Calculated properties

B2 FeRh (Pm3̄m, No. 221) / PBEsol / net spin moment 2.10 μB/atom; vs experiment: saturation moment per atom 1.85 μB (CsCl-type, polycrystal, 52.0 at.% Rh; high-temperature ferromagnetic phase, extrapolated to 0 K, magnetization)
K2NiF4-type Sr₂CrO₄, (001) face, 18.8 Å thick film / r2SCAN / net spin moment 0.29 μB/atom
FeCoNi (Imm2, No. 44), (010) face, 7.0 Å thick film / PBE / net spin moment 1.74 μB/atom
NiClBr (R3m, No. 160), two-dimensional (2D) nanosheet, 1 ML / PBE+D3(BJ) / net spin moment 0.67 μB/atom
Fe₃Co (Pmma, No. 51), (100) face, 7.9 Å thick film / LDA / net spin moment 2.28 μB/atom
MnZrO3 (R3c) / MS2 (remark: not the ground state) / net spin moment 1.00 μB/atom
FePtNi (P1, No. 1) / PBE / net spin moment 1.29 μB/atom
NiBr₂ (R3̄m, No. 166) / rVV10 / net spin moment 0.67 μB/atom
TiNbO₄ (I4̄m2, No. 119) / PBEsol / net spin moment 0.11 μB/atom
Fe₂Co₅, (100) thin film, thickness ≈ 8 Å, indexed as {310} in the underlying cubic cell, Ti substituted for the outermost Fe / r2SCAN (remark: doubtful) / net spin moment 1.41 μB/atom
SnGeCr₄Si₂Se₁₂, two-dimensional (2D) nanosheet / PBE / net spin moment 0.60 μB/atom
CsTlAgTiF₆ (F4̄3m, No. 216) / PBE / net spin moment 0.09 μB/atom
Ni (Fm3̄m, No. 225) / r2SCAN+rVV10 / net spin moment 0.74 μB/atom; vs experiment: saturation moment per atom 0.6 μB (bulk)
L12 FeNi₃, (111) face, 8.1 Å thick film / PBEsol / net spin moment 1.19 μB/atom
TiVO₄ (P2₁/m, No. 11) / PBEsol / net spin moment 0.17 μB/atom
VTaO₄ (Cmmm, No. 65) / PBE / net spin moment 0.33 μB/atom